| compound | space group | case | theory | remark | result |
|---|---|---|---|---|---|
| WTaS4 | Pmmn | Va_S^{0} center (next to 2 Ta and 1 W), 24-atom cell | optB88-vdW | - | near-Fermi-level density of states (DOS, window half-width ≈ 0.4 eV) 0.410 states/eV per atom |
| Zn2Au3Sr | P6/mmm | Li_Zn center, 25% Li | HSE06 hybrid DFT | doubtful | near-Fermi-level density of states (DOS, window half-width ≈ 0.4 eV) 0.308 states/eV per atom |
| Ni4PtIr3Si8 | Pm | Va_Ir^{0} center (next to 4 Ir and 6 Si), 32-atom cell | DFT (PBEsol) | - | near-Fermi-level density of states (DOS, window half-width ≈ 0.4 eV) 0.275 states/eV per atom |
| AgSeO3 | - | Va_O^{0} center (3-fold site) in a sheet, 20-atom cell | r2SCAN meta-GGA | - | near-Fermi-level density of states (DOS, window half-width ≈ 0.4 eV) 0.365 states/eV per atom |
| Ta2Sn3Se10 | P-3m1 | neutral Li interstitial, 45-atom cell | DFT-LDA | - | near-Fermi-level density of states (DOS, window half-width ≈ 0.4 eV) 0.349 states/eV per atom |
| ZrV4Ru5 | P4/mmm | - | HSE06 hybrid DFT | - | near-Fermi-level density of states (DOS, window half-width ≈ 0.4 eV) 0.774 states/eV per atom |
| HfMnMgSe4 | Imma | Va_Hf^{0} center, 28-atom cell | r2SCAN meta-GGA | - | near-Fermi-level density of states (DOS, window half-width ≈ 0.4 eV) 0.394 states/eV per atom; net magnetic moment of the simulation cell (spin only) 0.002 μ_B; max. atomic spin moment m_s 3.937 μ_B |
| 4Ha-NbSe2 | - | Hf_Nb center (site 3 of 3), 1 in 12 | GFN1-xTB (tight binding) | - | near-Fermi-level density of states (DOS, window half-width ≈ 0.4 eV) 1.031 states/eV per atom |
| NiCuCo8Ti2 | P-4m2 | - | DFT (PBEsol) | - | near-Fermi-level density of states (DOS, window half-width ≈ 0.4 eV) 1.290 states/eV per atom; spin polarization ratio near the Fermi energy -55.96 %; max. atomic spin moment m_s 1.258 μ_B; TiCo4Cu–TiCo4Ni mixing energy (F-43m endmembers as reference) -0.378 meV/atom |
| Sn3InCuAu | P3m1 | Va_Cu^{0} center (next to 2 In and 6 Sn), 36-atom cell | r2SCAN-L | - | near-Fermi-level density of states (DOS, window half-width ≈ 0.4 eV) 0.420 states/eV per atom |
| RuRhNi2Al4 | P4/mmm | Co substituting for Ru, 1 in 4 | HSE06 hybrid DFT | - | near-Fermi-level density of states (DOS, window half-width ≈ 0.4 eV) 0.207 states/eV per atom; spin polarization ratio near the Fermi energy 33.16 %; max. atomic spin moment m_s 1.572 μ_B |
| CoFeMn2 | I4/mmm | - | N12 | doubtful: the cells may be in different spin or electronic states, so their differences needn't come from the stated change | near-Fermi-level density of states (DOS, window half-width ≈ 0.4 eV) 1.398 states/eV per atom; spin polarization ratio near the Fermi energy 19.68 %; max. atomic spin moment m_s 0.950 μ_B |
| W3Ti2C2N3 | P3m1 | Va_W^{0} center (site 2 of 3), 40-atom cell | HSE06 hybrid DFT | - | near-Fermi-level density of states (DOS, window half-width ≈ 0.4 eV) 0.173 states/eV per atom; spin polarization ratio near the Fermi energy -19.88 %; max. atomic spin moment m_s 0.512 μ_B |
| AlV4MgC2 | P-6m2 | - | DFT-LDA | - | near-Fermi-level density of states (DOS, window half-width ≈ 0.4 eV) 0.631 states/eV per atom |
| CuCo6Ti5 | C2/m | Va_Co^{0} center (13-fold site), 24-atom cell | HSE06 hybrid DFT | - | near-Fermi-level density of states (DOS, window half-width ≈ 0.4 eV) 0.379 states/eV per atom |
| Mn2YB2 | I4/mmm | Al_B center, 1 in 10 | HSE06 hybrid DFT | doubtful: the cell isn't fully relaxed | near-Fermi-level density of states (DOS, window half-width ≈ 0.4 eV) 0.318 states/eV per atom; spin polarization ratio near the Fermi energy 37.10 %; net magnetic moment of the simulation cell (spin only) 34.13 μ_B; max. atomic spin moment m_s 3.646 μ_B |
| Rh2PtCdO6 | Cmmm | N_O center (2-fold site), 1 in 24 | WC | - | near-Fermi-level density of states (DOS, window half-width ≈ 0.4 eV) 0.581 states/eV per atom |
| NiRuCaSi2 | I-4m2 | Na_Ca center, 1 in 5 | r2SCAN meta-GGA | - | near-Fermi-level density of states (DOS, window half-width ≈ 0.4 eV) 0.394 states/eV per atom |
| Ga3In | P4mm | Mg_In center, 1 in 8 | PBEsol+D3 | doubtful | near-Fermi-level density of states (DOS, window half-width ≈ 0.4 eV) 0.387 states/eV per atom |
| Sc8C3N | R-3m | H_i^{0} center, 48-atom cell | r2SCAN+D3(BJ)-ATM | - | near-Fermi-level density of states (DOS, window half-width ≈ 0.4 eV) 0.555 states/eV per atom |
| CuTeSe | P213 | - | DFT (PBEsol) | - | near-Fermi-level density of states (DOS, window half-width ≈ 0.4 eV) 0.616 states/eV per atom |
| B8 AlAs | - | - | DFT-LDA | - | near-Fermi-level density of states (DOS, window half-width ≈ 0.4 eV) 0.216 states/eV per atom |
| RhPtNi2Ge2 | P4mm | neutral Rh vacancy, 24-atom cell | DFT (PBEsol) | - | near-Fermi-level density of states (DOS, window half-width ≈ 0.4 eV) 0.416 states/eV per atom |
| AuIr2Te4 | Fd-3m | Va_Te^{0} center, 56-atom cell | GAM | - | near-Fermi-level density of states (DOS, window half-width ≈ 0.4 eV) 0.401 states/eV per atom |
| GaZr2 | P63/mmc | Zr_i^{0} center, 36-atom cell | DFT (PBEsol) | - | near-Fermi-level density of states (DOS, window half-width ≈ 0.4 eV) 0.870 states/eV per atom |
| Ga3Cu3Ti2Hf | Amm2 | - | HSE06 hybrid DFT | - | near-Fermi-level density of states (DOS, window half-width ≈ 0.4 eV) 0.303 states/eV per atom; HfCuGa–TiCuGa mixing energy (P-62m endmembers as reference) 5.062 meV/atom |
| CdSiAs2 | P-4m2 | B_Si center, 1 in 8 | DFT-LDA | - | near-Fermi-level density of states (DOS, window half-width ≈ 0.4 eV) 0.256 states/eV per atom |
| Mo3IrPtAl3 | R3 | neutral Ir-on-Al antisite, 32-atom cell | r2SCAN meta-GGA | - | near-Fermi-level density of states (DOS, window half-width ≈ 0.4 eV) 0.744 states/eV per atom |
| Zn3Zr2 | P4/mbm | Va_Zn^{0} center (4-fold site), 30-atom cell | DFT-LDA | - | near-Fermi-level density of states (DOS, window half-width ≈ 0.4 eV) 0.581 states/eV per atom |
| ZrPd5Zn4 | P4/mmm | Al substituting for Zn (site 2 of 2), 1 in 16 | r2SCAN meta-GGA | - | near-Fermi-level density of states (DOS, window half-width ≈ 0.4 eV) 0.415 states/eV per atom |
| Co2Ni3Si10 | I4/mmm | Sb substituting for Si (site 3 of 3), 10% Sb | DFT (PBEsol) | - | near-Fermi-level density of states (DOS, window half-width ≈ 0.4 eV) 0.291 states/eV per atom |
| Ti2NbSi6 | C222 | Bi substituting for Si (14-fold site), 1 in 24 | r2SCAN meta-GGA | - | near-Fermi-level density of states (DOS, window half-width ≈ 0.4 eV) 0.297 states/eV per atom |